Calculations on a (111) slab of dipotassium telluride (K₂Te) in Fm3̄m, no. 225 (t_film = 14.3 Å) with DFT-r2SCAN yield an E_vac − E_CBM of 1.10 eV. Calculations on a (100) slab of ordered Sn₀.₅Si₀.₅O₂ in Pmn2₁, no. 31 (t_film = 9.0 Å) with DFT-PBE yield an E_vac − E_CBM of 5.99 eV. With revPBE+D3(BJ), we obtain for a (112̄0) slab of Li₂SnN₂ in P3̄m1, no. 164 (t_film = 9.8 Å) an E_vac − E_CBM of 3.40 eV. Calculations on a (110) slab of carbon (C) in Fd3̄m, no. 227 (13.8-Å-thick slab passivated with hydrogen) with DFT-PBEsol yield an E_vac − E_CBM of 0.96 eV.